[ωB97X-D3(BJ)] gaseous AuCl(CNMe)⁻, doublet, anion of: chloro(methyl isocyanide)gold: zero-point vibrational energy = 1.281 eV, harmonic wavenumber of the lowest-frequency vibration = 64 cm-1, max. harmonic vib. freq. = 3096 cm-1
[LC-ωPBE-D3(BJ)/SMD//B3LYP-D4] aqueous cleavage of the Si-O bond of Si(SiH3)3-OH (a cluster model of silicon) by HF2⁻, extra explicit waters: 3, etchant: 1 M, mechanism: associative (remark: this method missed its lab check): free energy of activation ΔG_act (25 °C, max. rise from reactants or any prior minimum) = 61.9 kJ mol⁻¹, decadic logarithm of the Eyring–Polanyi rate per bond in s⁻¹ at 25 °C with etchant at 1 mol dm⁻³ = 1.9
[PBEsol on r2SCAN geometries] SiO2, struck Si lattice atom, α-quartz phase, one run, 39.1 eV primary knock-on atom with 4 bonds to O, 180 atoms, T = 0 K, initial velocity along [0.5 0.5 -1 -0.51] at 36° to one of its bond vectors, aimed 0.7 Å off the O atom 3.4 Å ahead (remark: not checked against measurements): stored defect energy after relaxation = 7.76 eV
[HSE06] interstitial H in amorphous In-Ga-Zn oxide (In:Ga:Zn = 4:2:3) (remark: a learned potential made the glass; not checked against measurements; some of its traps are shallow in r2SCAN, and may ionise in a larger cell): std. dev. across sites of the relative energy of OH with two neighboring trapped electrons vs. the hydride (charge -1) = 0.36 eV
[RPBE//rev-vdW-DF2] reaction Ni(CH2CHCH2)(Cp)* → Ni(CH2CHCH2)* + (Cp)* on Ni-terminated δ-Ni2Si(100) (axes b < a < c) (remark: the saddle has no imaginary mode on a rigid slab): activation barrier relative to the adsorbed reactant = 0.19 eV, apparent activation energy relative to the gas-phase reactant = -1.10 eV
[optB88-vdW//rev-vdW-DF2] adsorbed AlCl3I on Al-terminated θ-CuAl2(001) (remark: the same calculation in rev-vdW-DF2 missed its lab check; some starts fell apart, so it may be short-lived): energy of formation from Al(s), HCl(g), HI(g) and H2(g) = -6.79 eV
[PBEsol] Ti at the Ir/β-Si3N4 coincidence phase boundary, (111) plane of Ir against (0001) plane of β-Si3N4, 1.60 nm² of interface per solute atom, surface cell ratio 25:3, relative rotation 30°, residual Si3N4 strain 3.2% / 3.2% (remark: not checked against measurements; an idealized interface, with no sites tried inside the Si3N4): impurity segregation energy from substitutional solution in bulk iridium, energetically most favourable site (negative if bound) = -0.61 eV
[r2SCAN] InGaZnO4 in the amorphous state, O atom (bonded to 3 In and 1 Zn at 2.08 to 2.13 Å), melt-quench model no. 6, without defects (remark: such values missed their lab check; a learned potential made the glass): oxygen-17 quadrupolar coupling C_Q = 1.86 MHz, quadrupolar asymmetry = 0.62